We ran rev-vdW-DF2 on Ir(EtCp)(cod) adsorbed on Ir(111) (cod: 1,5-cyclooctadiene) and found that its shortest C–Ir bond length between adsorbate and surface is 2.27 Å, its longest intra-adsorbate C-C bond length is 1.54 Å and its length of the longest Ir-C bond within the adsorbed species is 2.38 Å.